DFT results

r²SCAN predicts that HfHgS$_{2}$ (R$\bar{3}$m) has a formation energy of -1.35 eV atom⁻¹. BEEF-vdW gives Ga$_{3}$Al$_{3}$N$_{4}$P$_{2}$ (P3m1) (remark: doubtful: it includes the strain energy of another functional's geometry) a formation energy of -0.56 eV atom⁻¹. HSE gives CsRbPdGe$_{2}$ (P$\bar{6}$m2) a formation energy of -0.14 eV atom⁻¹. rVV10 gives UCu$_{2}$ (Cmcm) (remark: doubtful: it includes the strain energy of another functional's geometry) a formation energy of 0.17 eV atom⁻¹.